Computed values

| crystal | case | method | remark | net Ni growth per cycle (100 °C) [atoms/nm²] | net Si growth per cycle (100 °C) [atoms/nm²] |
|---|---|---|---|---|---|
| thermal atomic layer deposition of NiSi on the Ni/Si-terminated NiSi(111) surface using alternating bis(ethylcyclopentadienyl)nickel and SiH$_{3}$Cl pulses, nickel precursor first | doses: 10 Pa for 2 s then 100 Pa for 10 s, with 5 s purges | a mean-field microkinetic model on rev-vdW-DF2 (worse than guessing on published processes) | this model missed its lab check; growth from the precursor alone may be false; the model has no sink for the precursor's carbon, so any that stays limits growth; no growth of NiSi; that may be false, as this functional puts deposition too far uphill; not yet steady | 0.0086 | 0.0067 |